Calculated properties

r2SCAN gives Zn2TlSb2 [I4cm] a heat of formation of -0.04 eV atom⁻¹.